First-principles data

Compound, Case, Method, Remark, "ε(+1/0) − E_VBM, Si0.5Ge0.5 [eV]", "ε(0/-1) − E_VBM, Si0.5Ge0.5 [eV]"
interstitial H near the interface of pseudomorphic Si0.5Ge0.5 on Si(001), "6.8 Å into the Si from interface 1, bonded to 2 Si at charge +1, bonded to 1 Si at charge -1", r2SCAN, one site in one model; a metastable level in HSE06; the same calculation in HSE06 missed its lab check, 0.12, 0.01